First-principles data

iridium monoboride (space group F-43m) | r2SCAN+rVV10 | bulk modulus K 228 GPa
AlSbO4 (space group Cmmm) | r2SCAN meta-GGA | magnetization M 0.0 μ_B/atom
NaSc2AsS2 (space group R-3m), start: r²SCAN, carriers: electrons | G0W0 from r2SCAN, with spin-orbit coupling where it matters, averaged at 300 K, over all directions | mean effective mass of conduction electrons from one-shot GW 0.54 m₀
Ba8In8O19 (space group Cm), (010) face | r2SCAN meta-GGA | surface formation energy 0.9 J m⁻²